Crystal & Symmetry & Case & Functional & Remark & Result \\
\hline
bare Ru(0001) & - & C atom (in C6H5S; bonded to 2 C and S, and to Ru of the surface) of reacted PhSH (split into C6H5S (on Ru) and H (on Ru)), coverage 0.99 per nm² & r2SCAN on r2SCAN+rVV10 geometries & other products may be lower & Bader charge of C (ground state) -0.23 e; Bader charge of C (with the core hole, counting its charge) -1.19 e; adsorbate's gain of Bader electrons with the core hole (which overstates the charge transfer) 0.93 \\
wet-etch step in which aqueous HF2⁻ breaks the Ge-Si bond of the SiGe cluster model Ge(OH)3-SiH3 & - & with 3 extra explicit water molecules and 1 M etchant, via an associative route & B3LYP-D4/C-PCM & this method missed its lab check; ωB97M-V's barriers for Ge and SiGe are far above those from measured etch rates & Gibbs energy rise at 25 °C (between the two points that set ωB97M-V's barrier) 166.0 kJ/mol \\
5-layer stack of MoS2 in AbA BcB CaC AcA CaC stacking & - & sites labeled bottom to top, uppercase for anions and lowercase for cations & r2SCAN+rVV10 & - & lattice constant (fixed at the lone layer's) 3.171 Å \\
adsorbate-free Ge(001)-(2×1) & - & reaction SiH4(g) → SiH3* + H* (dissociative adsorption; SiH3 goes to the Sn atom and H to the Ge atom) at neighbouring atoms of two dimers in one row (bare Ge and bare Sn), in-plane supercell area 2.56 nm² & transition-state theory on HSE06-D3(BJ)//r2SCAN+rVV10 & r2SCAN+rVV10 missed its lab check on barriers & log10 of the rate of crossing the barrier in s⁻¹ (from the gas at 1 Torr, per free site, 300 °C) -0.7; log10 of the rate of crossing the barrier in s⁻¹ (from the gas at 1 Torr, per free site, 400 °C) -0.2; log10 of the rate of crossing the barrier in s⁻¹ (from the gas at 1 Torr, per free site, 500 °C) 0.3; log10 of the rate constant of crossing the barrier in s⁻¹ (from the adsorbed state, 300 °C) 4.8; log10 of the rate constant of crossing the barrier in s⁻¹ (from the adsorbed state, 400 °C) 5.9; log10 of the rate constant of crossing the barrier in s⁻¹ (from the adsorbed state, 500 °C) 6.6 \\
amorphous In-Ga-Zn oxide (In:Ga:Zn = 2:1:1) & - & O atom (neighbours Ga at 1.88 Å (which has 5 O), In at 2.07 Å (6 O), In at 2.20 Å (6 O)), defect-free, quenched sample 1, 1 eV broadening, energy scale calibrated to ZnO's measured peak & LAK with a full core hole on r2SCAN geometries & such values missed their lab check; a learned potential made the glass & onset of the O K-edge absorption (where the cross-section reaches 0.25 Mb) 531.41 eV; centroid of the O K-edge absorption (over 528 to 548 eV) 538.47 eV; peak energy of the O K-edge absorption (1st of 4 peaks) 533.6 eV; peak energy of the O K-edge absorption (2nd of 4 peaks) 536.1 eV; peak energy of the O K-edge absorption (3rd of 4 peaks) 541.3 eV; peak energy of the O K-edge absorption (4th of 4 peaks) 542.9 eV \\
zinc-blende SiGe & F-43m & vacancy of Ge next to a vacancy of Si, an ordered alloy, charge -2, spin 1, about Cs symmetry, nucleus: Si with 3 Ge at 2.47 to 2.62 Å and 2 Si at 2.77 to 2.79 Å, 4.33 Å from the atom with the most spin & HSE06 & rough, as it's sensitive to the k-mesh; the isotropic part lacks core polarization & principal ²⁹Si hyperfine value (smallest in size) -31.7 MHz; principal ²⁹Si hyperfine value (middle in size) -32.0 MHz; principal ²⁹Si hyperfine value (largest in size) -33.0 MHz \\
W(110) slab, initially bare, with H surface coverage of 1.2 atoms per square nanometre & - & reaction 1/2 H2(g) → H(surface), 0.85 nm² slab cell & r2SCAN+rVV10 & this method missed its lab check & mean reaction energy (from zero up to this coverage) -0.85 eV \\
OH⁻ + HfF(OH) fragmentation channel in DEA to gaseous HfF(OH)2 & - & - & PBE0-D3(BJ)//ωB97X-D3(BJ) & not checked against measurements & thermochemical threshold energy at 0 K 3.90 eV \\
bare TiN(100) & - & reaction Mo(NtBu)2(NMe2)2 → Mo(NtBu)2(NMe2)* + NMe2* (Mo(NtBu)2(NMe2)2 = bis(tert-butylimido)bis(dimethylamido)molybdenum) at a full inhibitor layer of acetylacetone (enol) (bound by Hacac → C5H7O2* + ½ H2; 3.4 per nm²), 1.78 nm² cell & r2SCAN+rVV10 & not checked against measurements; from a constrained structure, not a true saddle; its electronic state is in doubt & activation barrier (from the adsorbed state) 4.09 eV \\
gas-phase dissociative electron attachment e⁻ + Si(OMe)3(O2CH) → Si(OMe)3 + O2CH⁻ & - & - & B2GP-PLYP-D3(BJ)//ωB97X-D3(BJ) & not checked against measurements & thermochemical threshold energy at 0 K 2.02 eV \\
monoclinic hafnium dioxide & - & C_O, charge +4, on the O site with 3 Hf at 2.04 to 2.14 Å, atom: O with 1 C at 1.31 Å and 3 Hf at 2.22 to 2.59 Å, 1.3 Å from the defect & HSE06 ΔSCF on r2SCAN geometries & such values missed their lab check & core-level O 1s binding-energy shift (relative to the same site in the perfect crystal) 4.16 eV; core-level O 1s binding-energy shift (relative to the mean over O's sites in the perfect crystal) 3.90 eV \\
strained Si(001)-2x1:H (+3.0% in-plane, negative for compression) & - & neutral C atom on Si's site, in-plane supercell area 2.51 nm² & r2SCAN+rVV10 & - & mean length of the C atom's bonds to the host (in the sixth atomic layer) 2.04 Å; mean length of the C atom's bonds to the host (in the ninth atomic layer) 2.04 Å \\
wet-chemical step in which aqueous HF2⁻ breaks the Si-Cl bond on post-halogen-etch silicon (modeled as the cluster Si(SiH3)3-Cl) & - & explicit solvation by 3 extra waters, 1 molar etchant, direct channel, not via an adduct & ωB97M-V/C-PCM//B3LYP-D4 & this method missed its lab check; the change with temperature is unreliable; rough, as its top isn't a saddle & log10 of the Eyring rate per bond in s⁻¹ (80 °C, 1 mol/L of etchant) 1.5 \\
F2/Si(110):H, with each top-layer Si bonded to a single H & - & coverage 0.80 per nm², reacted: split into 2 × F (on Si), 1 F-F bond opened & rev-vdW-DF2//r2SCAN+rVV10 & not checked against measurements & reactive adsorption energy from the gas (negative if exothermic) -7.33 eV \\
amorphous In-Ga-Zn-O (In:Ga:Zn = 1:2:1) & - & O atom (bonded to 3 In and 1 Ga; 3.02 Å from the defect) at an O vacancy (charge 0; the missing O was bonded to 1 In, 2 Ga and 1 Zn; nearest metals In at 1.4 Å, Ga at 1.8 Å, Zn at 2.5 Å, Ga at 2.5 Å and Ga at 3.5 Å) & HSE06 on r2SCAN geometries & such values missed their lab check; a learned potential made the glass; the sign means little, as η is near 1 & quadrupole coupling C_Q of ¹⁷O -2.25 MHz \\
low-density amorphous structure of InGaZnO4 at 5.24 grams per cubic centimetre & - & O atom (bonded to 1 Ga and 2 Zn at 1.82 to 1.99 Å), melt-quench model no. 5, without defects & LAK on r2SCAN geometries & such values missed their lab check; a learned potential made the glass & quadrupole coupling C_Q of ¹⁷O 4.14 MHz \\
Zn-Mo co-doped wurtzite AlN with 37.5% Zn and 12.5% Mo on the cation sites & - & fully relaxed Al24Zn18Mo6N48 supercell, one special quasi-random structure & HSE06 & the same calculation in r2SCAN+rVV10 missed its lab check; the gap is narrow, which makes responses unsure; only r2SCAN+rVV10 found the lowest electronic state; an electronic state is unsure & optical permittivity perpendicular to c 5.90; optical permittivity along c 6.50 \\
zincblende indium(III) arsenide & No. 216 & Se_As, charge state +1 & r2SCAN & the host's gap nearly or wholly closes in this functional & stretching force constant between Se and In (the 4 nearest In) 2.6 eV/Å² \\
polar Pca2₁ ZrO2 containing Sr on 3.12% of cation sites together with compensating O-site vacancies on 1.56% of O sites & - & fully relaxed, one Zr31SrO63 special quasirandom structure (SQS), single-domain, x_1 along the long axis and x_3 along P, with P referenced to fluorite & LDA & not checked against measurements & piezoelectric constant d33 -3.6 pm/V; piezoelectric constant d31 0.1 pm/V; piezoelectric constant d32 -3.8 pm/V; piezoelectric constant d15 -1.8 pm/V; piezoelectric constant d24 8.5 pm/V; piezoelectric constant d33,f of a clamped film (along c) -4.87 pm/V \\
reaction NbCl5(g) + Si2H6(g) → Nb(SiH3)Cl4(g) + SiH3Cl(g) & - & - & CCSD(T)//ωB97X-D3(BJ) & not checked against measurements & reaction enthalpy at 298 K 1.6 kJ/mol \\
the gas-phase reaction InH2(iBu) → InH3 + Me2C=CH2 & - & - & transition-state theory on r2SCAN-D4//PBE0-D3(BJ) & not checked against measurements & log10 of the high-pressure rate constant in s⁻¹ (200 °C) 0.5; log10 of the high-pressure rate constant in s⁻¹ (300 °C) 2.7; log10 of the high-pressure rate constant in s⁻¹ (400 °C) 4.3 \\
gas-phase reaction Hf(CH3O)(MeCp)2(CH3) + Si(OH)(NH2)3 → Hf(OSi(NH2)3)(MeCp)2(CH3) + CH3OH & - & second reactant: a molecular model of a silanol on nitride; surface modeled: silicon nitride & ωB97M-V//ωB97X-D3(BJ) & not checked against measurements & activation enthalpy at 298 K (from separated reactants, singlet path) -10.6 kJ/mol \\
complex of IrClF5 with Al(CH3)2F formed when IrF6 and Al(CH3)2Cl exchange ligands in the gas phase & - & spin-3/2 state & PBE0-D3(BJ)//ωB97X-D3(BJ) & not checked against measurements; strong spin-orbit coupling is left out & enthalpy at 298 K relative to the separated reactants -267.6 kJ/mol \\
gas-phase abstraction Co(acac)2 + H → Co(CH3C(O)CHC(CH2)O)(acac) + H2 & - & acac: acetylacetonate & PBE0-D3(BJ)//ωB97X-D3(BJ) & the same calculation in ωB97M-V missed its lab check on transition metals' reaction enthalpies & reaction enthalpy at 298 K -37.8 kJ/mol \\